First-principles data

| Compound | Case | Functional | Remark | q_ads (Bader) [e] | Adsorption-induced work function change [eV] | Highest-frequency harmonic mode of the adsorbate [cm⁻¹] |
|---|---|---|---|---|---|---|
| Rh(C2H4)2(acac) adsorbed on Rh(111) precovered with 10.2 Si per nm² | 1.57 nm² cell, acac: acetylacetonate | rev-vdW-DF2 | the surface itself rearranges; a bond is so stretched that an adsorbate may be little more than its pieces; an adsorbed state may be short-lived | -2.31 | -0.80 | 3125 |